Computed values

DFT (r2SCAN) gives substitutional F on the O site paired with substitutional La on the Zr site in monoclinic zirconia a minimum energy found with respect to the nearest pair for charge 0 and defect–defect distance 3.61 Å of 0.25 eV, a minimum energy found with respect to the nearest pair for charge 0 and defect–defect distance 3.75 Å of 0.32 eV, a minimum energy found with respect to the nearest pair for charge 0 and defect–defect distance 3.96 Å of 0.27 eV, a minimum energy found with respect to the nearest pair for charge 0 and defect–defect distance 4.31 Å of 0.30 eV, a minimum energy found with respect to the nearest pair for charge 0 and defect–defect distance 4.57 Å of 0.29 eV and a minimum energy found with respect to the nearest pair for charge 0 and defect–defect distance 4.81 Å of 0.25 eV.
DFT (r2SCAN) gives substitutional O on the N site paired with substitutional P on the N site in wurtzite gallium nitride (P6_3mc) a minimum energy found with respect to the nearest pair for charge +1 and defect–defect distance 4.5 Å of 0.07 eV.
DFT (r2SCAN) gives an oxygen–zinc divacancy in wurtzite zinc oxide (P6_3mc) a minimum energy found with respect to the nearest pair for charge 0 and defect–defect distance 3.23 Å of 1.07 eV, a minimum energy found with respect to the nearest pair for charge 0 and defect–defect distance 3.79 Å of 1.18 eV and a minimum energy found with respect to the nearest pair for charge 0 and defect–defect distance 4.57 Å of 1.07 eV.
DFT (r2SCAN) gives substitutional Sr on the Hf site paired with substitutional Y on the Hf site in monoclinic hafnium oxide (P2_1/c) a minimum energy found with respect to the nearest pair for charge -3 and defect–defect distance 4.54 Å of -0.10 eV.
DFT (r2SCAN) gives Al on Si's site next to Si on C's site in 4H-SiC (P63mc) a minimum energy found with respect to the nearest pair for charge -1 and defect–defect distance 3.15 Å of -0.62 eV, a minimum energy found with respect to the nearest pair for charge -1 and defect–defect distance 3.61 Å of -0.49 eV and a minimum energy found with respect to the nearest pair for charge -1 and defect–defect distance 4.4 Å of -0.41 eV.
DFT (r2SCAN) gives B at a substitutional site paired with In at a substitutional site in diamond-cubic germanium a minimum energy found with respect to the nearest pair for charge -2 and defect–defect distance 4.01 Å of 0.03 eV, a minimum energy found with respect to the nearest pair for charge -2 and defect–defect distance 4.71 Å of 0.07 eV and a minimum energy found with respect to the nearest pair for charge -2 and defect–defect distance 5.68 Å of 0.02 eV.